Computed values

Formula & Space group & Functional & max. atomic spin moment ms [μB] & measured \\
\hline
Th3P4-type Sb₄U₃ & - & r2SCAN & 2.399 & ordered moment 2.36 μB (Th3P4 type, for U, U5-6 sites, net moment along [001]) \\
VOF & Pnma & PBEsol & 1.658 & - \\